crystal, space group, system, functional, remark, result
chalcopyrite CuBSe2, I-42d, interstitial H, DD-RSH-CAM, -, charge-state transition level (+/-) referenced to the VBM 0.67 eV; charge-state transition level (+/-) under the CBM 1.98 eV
Ag2CdSnSeS3, Cm, Ag vacancy (V_Ag), HSE06, -, acceptor ionization energy (0/-) 0.06 eV; charge-state transition level (0/-) under the CBM 1.06 eV
Cu2CdSnSe3S, Cm, Ni incorporated on the Sn sublattice (Ni_Sn), HSE06, -, charge-state transition level (-/2-) referenced to the VBM 0.57 eV; charge-state transition level (-/2-) under the CBM 0.17 eV
Lu2Sn2O7, Fd-3m, Sb on Sn's site, DD-RSH-CAM, -, charge-state transition level (+/-) referenced to the VBM 4.87 eV; charge-state transition level (+/-) under the CBM 0.77 eV
zinc-blende Ge0.5Si0.5, F-43m, Cr incorporated on the Si sublattice (Cr_Si), HSE06, further charges may be stable, acceptor ionization energy (0/-) 0.58 eV; charge-state transition level (0/-) under the CBM 0.51 eV
Bi2GeSe4, R-3m, Bi vacancy (V_Bi), HSE06, further charges may be stable, charge-state transition level (3+/3-) referenced to the VBM 0.13 eV; charge-state transition level (3+/3-) under the CBM 0.72 eV
Rb4ThMo4O16, C2/c, "O vacancy, site 8f at 0.18 0.29 0.08", DD-RSH-CAM, further charges may be stable, charge-state transition level (+/0) referenced to the VBM 5.01 eV; donor ionization energy (+/0) 2.23 eV
corundum (Al2O3), -, Cl–La defect pair (Cl_O–La_Al), HSE06, Cl_O–La_Al(-1) is lower with its parts further apart; the host may rearrange around Cl_O–La_Al(-1), charge-state transition level (+/-) referenced to the VBM 7.88 eV; charge-state transition level (+/-) under the CBM 0.23 eV
rhombohedral LaAlO3, -, N–Sr defect pair (N_O–Sr_La), r2SCAN, -, charge-state transition level (3+/2+) referenced to the VBM -0.08 eV; charge-state transition level (-/2-) referenced to the VBM 1.49 eV
tetragonal perovskite SrHfO3, -, Nb incorporated on the Hf sublattice (Nb_Hf), r²SCAN with HSE06 band edges, "further charges may be stable; The perfect crystal gains by a distortion that a defect or a carrier set off in another calculation, so it is probably unstable at 0 K, and these numbers are for the undistorted form", charge-state transition level (+/0) referenced to the VBM 4.48 eV; donor ionization energy (+/0) 1.24 eV; acceptor ionization energy (0/-) 4.88 eV; charge-state transition level (0/-) under the CBM 0.85 eV; charge-state transition level (-/2-) referenced to the VBM 5.39 eV; charge-state transition level (-/2-) under the CBM 0.33 eV
Y2(CN2)3, R-3c, Cu interstitial (Cu_i), r²SCAN with HSE06 band edges, further charges may be stable, charge-state transition level (2+/+) referenced to the VBM 0.34 eV
Cs2Ni3S4, P63/mmc, "F incorporated on the S sublattice (F_S), Wyckoff 4f, x = 1/3, y = 2/3, z = 0.65", HSE06, -, charge-state transition level (+/0) referenced to the VBM 0.65 eV; donor ionization energy (+/0) 1.73 eV
TlPt2Se3, P-3m1, I on Se's site, HSE06, -, charge-state transition level (+/0) referenced to the VBM 0.70 eV; donor ionization energy (+/0) 0.29 eV
triclinic WO3, -, "S incorporated on the O sublattice (S_O), 2i Wyckoff site with reduced coordinates (0.22, 0.03, 1.01)", r²SCAN with HSE06 band edges, -, charge-state transition level (3+/2+) referenced to the VBM 2.12 eV; charge-state transition level (3+/2+) under the CBM 0.85 eV
sinoite (Si2ON2), -, Cl incorporated on the O sublattice (Cl_O), r²SCAN with HSE06 band edges, further charges may be stable, charge-state transition level (+/-) referenced to the VBM 4.08 eV; charge-state transition level (+/-) under the CBM 2.53 eV
Sm2CoScO6, P21/c, "O vacancy (V_O), reduced coordinates (0.33, 0.03, 0.24), position 4e", HSE06, further charges may be stable; 4f levels left out, charge-state transition level (2+/+) referenced to the VBM 1.95 eV; charge-state transition level (2+/+) under the CBM 2.36 eV
Sr2GaNbO6, I4/m, Fe incorporated on the Nb sublattice (Fe_Nb), r²SCAN with HSE06 band edges, further charges may be stable, charge-state transition level (-/2-) referenced to the VBM 2.21 eV; charge-state transition level (-/2-) under the CBM 2.75 eV
scheelite-type CaSeO4, -, O interstitial (O_i), r²SCAN with HSE06 band edges, -, charge-state transition level (2+/+) referenced to the VBM 1.24 eV
ordered In0.75Al0.25Sb, P-43m, antisite Sb on the Al sublattice (Sb_Al), DD-RSH-CAM, -, charge-state transition level (2+/+) referenced to the VBM 0.41 eV; charge-state transition level (2+/+) under the CBM 0.51 eV; charge-state transition level (+/0) referenced to the VBM 0.72 eV; donor ionization energy (+/0) 0.20 eV
Tl3BS3, P21/m, B interstitial (B_i), DD-RSH-CAM, further charges may be stable, charge-state transition level (3+/+) referenced to the VBM 1.06 eV; charge-state transition level (3+/+) under the CBM 0.89 eV; charge-state transition level (+/0) referenced to the VBM 1.35 eV; donor ionization energy (+/0) 0.60 eV; acceptor ionization energy (0/-) 1.50 eV; charge-state transition level (0/-) under the CBM 0.45 eV
CdSiSb2, I-42d, Cd on Sb's site, HSE06, -, charge-state transition level (+/0) referenced to the VBM 0.42 eV; donor ionization energy (+/0) 0.52 eV; acceptor ionization energy (0/-) 0.51 eV; charge-state transition level (0/-) under the CBM 0.43 eV
AlV3O9, C2/c, antisite vanadium on the Al sublattice, r²SCAN with HSE06 band edges, further charges may be stable, charge-state transition level (2+/+) referenced to the VBM 1.72 eV; charge-state transition level (2+/+) under the CBM 2.18 eV; charge-state transition level (+/0) referenced to the VBM 2.58 eV; donor ionization energy (+/0) 1.32 eV
Ba2SrSeO6, Fm-3m, Ba interstitial (Ba_i), HSE06, further charges may be stable, charge-state transition level (2+/0) referenced to the VBM 2.30 eV; charge-state transition level (2+/0) under the CBM 2.26 eV
ordered Ga0.25Al0.75P, P-43m, Al interstitial (Al_i), r²SCAN with HSE06 band edges, further charges may be stable, charge-state transition level (3+/+) referenced to the VBM 0.89 eV; charge-state transition level (3+/+) under the CBM 1.43 eV
CaSc2O4, Fd-3m, O interstitial (O_i), r²SCAN with HSE06 band edges, further charges may be stable, charge-state transition level (0/2-) referenced to the VBM 2.77 eV; charge-state transition level (0/2-) under the CBM 2.80 eV
Sr3BiN, Pm-3m, Bi vacancy, HSE06, further charges may be stable, charge-state transition level (2+/+) referenced to the VBM 0.14 eV; charge-state transition level (2+/+) under the CBM 0.78 eV; charge-state transition level (+/0) referenced to the VBM 0.92 eV; donor ionization energy (+/0) 0.00 eV
layered LiNbO2, -, F incorporated on the O sublattice (F_O), r²SCAN with HSE06 band edges, further charges may be stable, charge-state transition level (+/0) referenced to the VBM 1.45 eV; donor ionization energy (+/0) 0.95 eV; charge-state transition level (0/-) under the CBM 0.76 eV
quartz-type GeO2, -, P–Y defect pair (P_Ge–Y_Ge), PBE0, -, charge-state transition level (+/0) referenced to the VBM 1.68 eV
diamond cubic Si, Fd-3m, substitutional Gd impurity (Gd_Si), HSE06, 4f levels left out, charge-state transition level (+/0) referenced to the VBM 0.42 eV; donor ionization energy (+/0) 0.73 eV; acceptor ionization energy (0/-) 0.58 eV; charge-state transition level (0/-) under the CBM 0.57 eV
Al2Sn(BO3)2F2, I41/amd, antisite O on the F sublattice (O_F), r²SCAN with HSE06 band edges, -, charge-state transition level (+/0) referenced to the VBM 0.06 eV; donor ionization energy (+/0) 5.28 eV; acceptor ionization energy (0/-) 1.51 eV; charge-state transition level (0/-) under the CBM 3.82 eV
half-Heusler ScPdSb, -, O incorporated on the Sb sublattice (O_Sb), HSE06, further charges may be stable, acceptor ionization energy (0/-) 0.02 eV; charge-state transition level (0/-) under the CBM 0.45 eV
rock-salt SrS, Fm-3m, N on S's site, r²SCAN+rVV10 with HSE06 band edges, -, charge-state transition level (3+/2+) referenced to the VBM 0.27 eV; charge-state transition level (3+/2+) under the CBM 3.18 eV